Crystal & Case & Method & Remark & Result \\
\hline
amorphous WO3 with 4.1 OH per nm² (a model of tungsten's native oxide), carrying the product of O-H* + Ru(EtCp)2 → O-Ru(EtCp)* + EtCpH & reaction Ru(EtCp)* + H2 → RuH(EtCp)* + H* (with that H on an atom that held the fragment), 1.46 nm² surface unit cell, gas-phase pressure of 10 Pa & transition-state theory on optB88-vdW//r2SCAN+rVV10 & not checked against measurements; may be too low, as electrons probably enter the slab's coarsely sampled conduction band; one patch of a glass that a learned potential made & k$_B$ T² d ln k/dT for the reaction from the adsorbed state at 250 °C 1.21 eV; log10(k/s⁻¹) from the adsorbed state at 250 °C 1.4; log10(k$_{rev}$/s⁻¹) at 250 °C 9.0; log10 of the site-normalized forward reaction rate in s⁻¹ at 250 °C, treating the reaction as irreversible -6.4 \\
gas-phase dissociative electron attachment e⁻ + Si(OMe)2(OtBu) → Si(OMe)(OtBu) + OCH3⁻ & - & PBE0-D3(BJ)//ωB97X-D3(BJ) & not checked against measurements & thermochemical threshold at 0 K 1.43 eV \\